Mg6S3Se2Te (P4/mmm) by PBE → calculated Eg 1.47 eV